Calculated properties

compound; symmetry; functional; enthalpy of formation [eV/atom]; expt.
AlPO₄; R3c; r2SCAN meta-GGA; -2.83; AlPO4 (phase not stated): formation enthalpy = -1733.8 kJ/mol (single crystal, 298 K)